Computed values

BiSbOS2, sheet by PBEsol+D3(BJ) → computed bandgap 1.76 eV